{"compound": "monoclinic In2GaI8", "space_group": "C2/m", "method": "HSE06", "computed smallest direct band-gap energy Eg,dir [eV]": 0.77, "bandgap calculated with spin–orbit coupling (SOC) [eV]": 0.61}